First-principles data

With HSE06 with spin-orbit coupling, we obtain for α-PdCl$_{2}$ a HSE06 direct–fundamental gap difference including SOC of 0.47 eV and a SOC-induced band gap narrowing (HSE06) of -0.01 eV. Calculations on KSrBiF$_{6}$ (#143) with HSE06 with spin-orbit coupling yield a HSE06 direct–fundamental gap difference including SOC of 0.17 eV and a SOC-induced band gap narrowing (HSE06) of 1.08 eV. With HSE06 with spin-orbit coupling, we obtain for cotunnite-type PbBr$_{2}$ a HSE06 direct–fundamental gap difference including SOC of 0.11 eV and a SOC-induced band gap narrowing (HSE06) of 0.64 eV. Calculations on ZnB2S4 (I-4, tetragonal) with HSE06 with spin-orbit coupling yield a HSE06 direct–fundamental gap difference including SOC of 0.00 eV and a SOC-induced band gap narrowing (HSE06) of 0.01 eV.